formula	space group	case	theory	remark	result
a-InGaZnO$_{4}$ obtained at a quenching rate of 3 K ps⁻¹	-	O atom (bonded to 1 In and 2 Ga; 2.95 Å from the defect) at an O vacancy (charge +2; the missing O was bonded to 2 In, 1 Ga and 1 Zn; nearest metals In at 2.4 Å, In at 2.5 Å, Zn at 2.5 Å, Ga at 2.9 Å and Ga at 3.4 Å)	LAK on r²SCAN geometries	such values missed their lab check; a learned potential made the glass	¹⁷O quadrupole coupling C_Q (eQV_zz/h) 4.37 MHz
gaseous IrI(CO)2	-	name: dicarbonyliodoiridium	CCSD(T)//ωB97X-D3(BJ)	not checked against measurements; probably a little low, as the bonds to iodine come out too short	vertical first electron affinity 1.78 eV; vertical detachment energy of the anion 2.64 eV
monoclinic ordered Hf$_{0.5}$Zr$_{0.5}$O$_{2}$	Pc	Pt-on-Hf substitution (Pt$_{Hf}$), N↑ − N↓ equivalent to 1 μB at q = -3 and 0 μB at q = -4	DD-r²SCAN	it has rearranged away from the named sites; one charge is never the lowest (negative U); one vibration describes it poorly; the host also self-traps holes; such values missed their lab check	free-to-bound emission linewidth at 0 K (hole capture in charge state -4) 0.41 eV
amorphous In-Ga mixed oxide with a molar In-to-Ga ratio of 1:2	-	In atom (bonded to 6 O; 3.89 Å from the defect) at interstitial H (charge +1; as a hydroxyl; nearest metals Ga at 2.3 Å, In at 2.5 Å, In at 2.5 Å, Ga at 2.7 Å and Ga at 2.9 Å)	r2SCAN	not checked against measurements; a learned potential made the glass; without the cell's charged background, about 0.2 eV higher per unit of positive charge; with the core hole its sign may differ	ΔE$_{B}$(In 1s, initial state) with respect to the pristine-film In average -0.32 eV; initial-state In 1s core-level shift (CLS) from the same atom's binding energy in the pristine structure 0.20 eV
amorphous In-Ga-Zn oxide (In:Ga:Zn = 1:3:6)	-	O atom (bonded to 2 Ga and 1 Zn at 1.84 to 1.95 Å), defect-free, quenched sample 2	LAK on r²SCAN geometries	such values missed their lab check; a learned potential made the glass	¹⁷O quadrupole coupling C_Q (eQV_zz/h) 4.45 MHz
gas-phase reaction Hf(CF3)Cl3 → Hf(CF3)Cl2 + Cl	-	-	r²SCAN-D4//PBE0-D3(BJ)	not checked against measurements; a species has a lower, rearranged form	bond dissociation enthalpy at 298 K 523.8 kJ/mol
hexagonal LiCaSn	P$\bar{6}$m2	r2SCAN-relaxed structure	r²SCAN + SOC + Boltzmann transport with a constant mean free path	the same calculation in r2SCAN missed its lab check	295 K Hall concentration (unsigned, from the mean Hall coefficient) 0.406 ×10²² cm⁻³; μ$_{H}$/λ at 295 K (mean free path λ in nm) 4.16 cm² V⁻¹ s⁻¹
Ge(001)-(2×1) with no spectator adsorbates around the reaction site	-	reaction H* + H* → H2(g) (recombinative desorption) at the two atoms of one dimer (Ge-H and Ge-H), cell cross-section 2.56 nm² parallel to the surface	r²SCAN+rVV10	other bonds change too; the surface rearranged as it relaxed	d(H–H) at the TS (bond formed) 1.10 Å; transition-state interatomic distance of the Ge–H bond broken in the reaction, smaller of two values 1.69 Å; TS bond length of the longer of the two Ge–H bonds that are cleaved 1.96 Å; lower-bound estimate of the transition structure's imaginary frequency 1165 cm-1
tetragonal TiO$_{2}$	P4$_{2}$/mnm	(100) facet, rutile form, slab 18.4 Å thick, relaxed with (1×1) periodicity, cleavage between atomic layers separated by 0.50 Å, top and bottom terminated by O, for the titanium lying 0.98 Å deeper than the outermost atom	r2SCAN	-	outward displacement from the ideal bulk position -0.03 Å; lateral atomic relaxation from the bulk-truncated position 0.11 Å; net Bader charge 2.28 e; shortest Ti-O interatomic distance 1.834 Å
initially clean Ag(100) after adsorption of 3.0 Br atoms per nm²	-	removal of one surface atom as AgBr(g), simulation cell with a 1.33 nm² cross-section parallel to the surface	r²SCAN+rVV10	not checked against measurements; an upper bound	E$_{rem}$, lowest value among the sites found, any ligands sourced from the surface 3.90 eV
cubic CoAl	Pm$\bar{3}$m	glide on (110) with slip vector 1/2[1$\bar{1}$1], 3% out-of-plane tensile strain, with work against the resulting constant stress counted in the energy	PBEsol on r²SCAN geometries	not checked against measurements	unstable SFE with both in-plane and out-of-plane relaxation 1046 mJ/m²
monoclinic ZrO$_{2}$	-	O vacancy neighboring a Cl-on-O substitution (V$_{O}$–Cl$_{O}$), charge -2, spin 1/2, on the O site with 4 Zr at a mean 2.21 Å and the O site with 3 Zr at a mean 2.09 Å, about C1 symmetry, nucleus: Zr with 6 O at 2.10 to 2.30 Å, with the most spin	HSE06	hardly checked against measurements for such a metal; the orbital term is left out, and may be large; the isotropic part lacks core polarization	axial hyperfine parameter b of ⁹¹Zr (defined by A∥ = a + 2b) 6.64 MHz
the aqueous equilibrium [Sn(H2O)5]²⁺ + C2H2N3⁻ ⇌ [Sn(C2H3N3)(OH)(H2O)2]⁺ + 2 H2O	-	ligand, in any protonation state: 1,2,4-triazole	ωB97M-V/C-PCM//B3LYP-D4 with no outer waters	the same calculation in ωB97M-V/SMD missed its lab check	log stability constant (log₁₀ K) at 25 °C 21.0
beta-Ga2O3	C2/m	Ta on Ga's site, charge +2, on the Ga site with 6 O at 1.94 to 2.07 Å, atom: O with 2 Ga at 1.90 to 2.07 Å and 1 Ta at 1.92 Å, 1.9 Å from the defect	PBEsol ΔSCF on r²SCAN geometries	such values missed their lab check	O 1s core-level shift relative to the same site in the perfect crystal 1.42 eV; O 1s XPS chemical shift vs. the mean of all oxygen sites in the defect-free crystal 1.20 eV
tetragonal (P42/nmc) HfO2 with uncompensated vacancies on 1.56% of the O sites	-	clamped to the polar phase's (001) plane at 0% biaxial strain, in its own lowest orientation, Hf32O63 cell	r²SCAN+rVV10	this method missed its lab check; functionals disagree widely	mean static dielectric constant at fixed strain 84.0; out-of-plane static dielectric constant (constant strain, c axis in plane) 120.4; smallest principal component of the clamped static dielectric tensor 16.7; median principal value of the static relative permittivity tensor, constant strain 114.8; largest eigenvalue of the static dielectric tensor at fixed strain 120.5
gas-phase dissociative ionization e⁻ + ZrF4(thf) → ZrF4 + THF⁺ + 2 e⁻	-	thf: tetrahydrofuran	B2GP-PLYP-D3(BJ)//ωB97X-D3(BJ)	not checked against measurements	0 K thermochemical threshold energy 10.39 eV
a-In–Ga–Zn–O with cation ratio In:Ga:Zn = 2:1:2	-	O atom (neighbours Ga at 1.86 Å (which has 4 O), Zn at 1.88 Å (4 O), In at 2.10 Å (5 O)), non-defective cell, melt-quench realization 2, spectrum broadened by 1 eV, photon energies calibrated using the experimental ZnO peak	r²SCAN with a full core hole	not checked against measurements; a learned potential made the glass	cross section at the 1st of 3 maxima in the O K-edge NEXAFS spectrum 1.08 Mb; O K-edge XAS peak cross-section (peak 2 of 3) 1.17 Mb; O K-edge NEXAFS cross section at the 3rd of 3 maxima 0.55 Mb
the reaction CHCHCCHCH* → CHCHC* + C2H2* on Mo(110)	-	-	r²SCAN+rVV10//rev-vdW-DF2	the same calculation in rev-vdW-DF2 missed its lab check	E$_{a}$ from the adsorbed reactant 0.61 eV
MgO	Fm-3m	Pb on Mg's site, in its lowest form at each charge	HSE06	not checked against measurements	relaxation volume in charge state 0 20.3 Å^3; dE_f/dε for biaxial strain in the (001) plane, tension positive, q = 0 -288 meV/%; strain derivative of the defect formation energy under uniaxial tension along [110], charge state 0 -137 meV/%
gaseous c-Si5H10	-	name: cyclopentasilane	ωB97M-V//ωB97X-D3(BJ)	-	VIE 9.40 eV; adiabatic ionisation potential (AIP) 8.75 eV; electron affinity E(optimized neutral) − E(optimized anion) 0.26 eV
the (302)[010] symmetric tilt grain boundary in rutile SnO2	-	-	HSE06	from thin grains and few k-points, so it can be tenths of an eV off; the two grains' band edges are offset, which narrows the gap; a lower structure may exist	computed E$_{g}$ 2.73 eV; E$_{HOMO}$ − E$_{VBM}$,bulk 0.09 eV; energy of the lowest empty state relative to the bulk conduction-band edge -0.07 eV
bromellite (BeO)	-	Zn interstitial (Zn$_{i}$)	G0W0@r²SCAN + r²SCAN relaxation energies	a lower state may be missing; the host's gap may be too narrow; the guest may have taken a host atom's site; not converged with the cell's size; not checked against measurements	(2+/1+) charge transition level above the VBM 6.69 eV; (1+/0) charge transition level above the VBM 7.07 eV
one Y atom on free-standing pristine hexagonal bilayer SiO2	-	-	rev-vdW-DF2 on r²SCAN+rVV10 geometries	the same calculation in r2SCAN+rVV10 missed its lab check	E$_{bind}$ at the most favourable binding site, free-atom reference, positive when bound 1.60 eV
Bi substituting for Al at the Σ5 (210)[001] symmetric tilt grain boundary in fcc Al	-	one Bi atom per 0.18 nm² of boundary, pulled along its normal at 0 K with the lateral lattice held, 32-site bicrystal 4.0 Å across at its narrowest with boundaries 15 Å apart	PBEsol	not checked against measurements	last normal stress before it first gives way 6.3 GPa
zinc-blende-type ZnO alloyed with Ca at a cation fraction of 25%	-	no applied stress, one SQS realization with cell contents Zn$_{36}$Ca$_{12}$O$_{48}$	r²SCAN+rVV10	-	V/N$_{cation}$ 25.67 Å^3
cubic Ir	Fm$\bar{3}$m	exchange of a solute Mn atom with a neighboring Ir vacancy, d = 2.72 Å, Δ(x, y, z) = (0, 0.5, 0.5) in fractional coordinates	r2SCAN	not checked against measurements	migration energy E$_{m}$ 1.14 eV
two-atom system of uncharged B and Tc in free space	-	lowest potential curve found, separated-atom asymptote set to zero	scalar-relativistic MP2	not checked against measurements	interaction energy at a separation of 0.9 Å 54.02 eV; interaction energy at a separation of 1 Å 30.85 eV; interaction energy at a separation of 1.1 Å 16.02 eV; interaction energy at a separation of 1.2 Å 7.144 eV; interaction energy at a separation of 1.3 Å 1.801 eV; interaction energy at a separation of 1.4 Å -1.373 eV
gas-phase dissociative electron attachment e⁻ + Hf(NHMe)(OMe)3 → Hf(OMe)3 + NHMe⁻	-	-	ωB97M-V//ωB97X-D3(BJ)	not checked against measurements	0 K thermochemical threshold energy 3.80 eV
aqueous cleavage of the Si-O bond of SiF2-O in the ring SiF2O(SiH2O)4 (a cluster model of SiO2) by OH⁻	-	3 additional explicit water molecules, 1 M etchant, associative mechanism	B3LYP-D4/C-PCM	this method missed its lab check	Gibbs free energy rise ΔG (25 °C, between the two barrier-defining points of ωB97M-V) 50.0 kJ/mol
gaseous MoO(NH2)	-	name: amidooxomolybdenum	binary-encounter-Bethe (BEB) theory on Hartree-Fock orbitals with an ωB97M-V threshold	not checked against measurements; Hartree-Fock's electronic state may differ from DFT's	σ$_{max}$ (total electron-impact ionization) 8.53 Å²; peak position of the electron-impact ionization cross section 80 eV
8-formula-unit anatase TiO$_{2}$ cell containing 1 Dy_Ti and 1 F_O	-	most stable configuration found, fully relaxed cell, Cm symmetry, parent anatase axes a ≤ b	LDA	not checked against measurements; the anatase cell is probably only metastable; includes local shifts around the defects	polar displacement parallel to a averaged over titanium sites 0.017 Å; average polar displacement of Ti along b 0.000 Å; mean Ti polar displacement along the c axis 0.056 Å
gas-phase electron-impact dissociative ionization Al(CF3)Cl2 + e⁻ → CF3⁺ + AlCl2 + 2e⁻	-	-	B2GP-PLYP-D3(BJ)//ωB97X-D3(BJ)	not checked against measurements	0 K thermochemical threshold energy 12.26 eV